First-principles data

1. In₂Sr₄N (No. 141), r2SCAN-optimized geometry: LAK product ρλ of resistivity and mean free path (constant mean free path, along a) 28.7 ×10⁻¹⁶ Ω m², product ρλ of resistivity and mean free path (constant mean free path, along c) 165 ×10⁻¹⁶ Ω m², product ρλ of resistivity and mean free path (constant mean free path, from the conductivity's mean over directions) 39.6 ×10⁻¹⁶ Ω m²
2. Si2N2O (Cmc21), Ti on Si's site, charge 0, atom: O with 1 Si at 1.62 Å and 1 Ti at 1.80 Å, 1.8 Å from the defect: r²SCAN Bader charge of O (ground state) -1.40 e, change in the Bader charge of O (from the perfect crystal) 0.24 e
3. a-InGaZnO₄:O_i, site that forms a peroxide in charge state 0, with one O bonded to Zn at 1.94 Å and In at 2.19 Å and the other to In at 2.16, 2.20 and 2.30 Å: HISS (remark: a learned potential made the glass; not checked against measurements, and a related check on crystals missed; a single hole may be bound too weakly; one site in one model) transition level below conduction band (0/-1) 0.85 eV, transition level below conduction band (-1/-2) 1.40 eV, transition level above valence band (0/-1) 2.64 eV, transition level above valence band (-1/-2) 2.09 eV
4. Si(NH₂)₂F-NHSiH₃ + 2 HF reaction in water (Si–N cleavage, silicon nitride cluster model), with 3 extra water molecules treated explicitly, 1 mol L⁻¹ preassembled etchant, via an associative pathway: ωB97M-V/SMD//B3LYP-D4 (remark: this method missed its lab check; probably overstates the barrier, as another protonated group would leave first; ωB97M-V's Si-N barriers are far below those from measured etch rates) Gibbs energy barrier at 25 °C (largest rise from the reactants or any minimum reached first) 52.7 kJ/mol, log10 of the Eyring rate per bond in s⁻¹ (25 °C, 1 mol/L of preassociated etchant) 3.6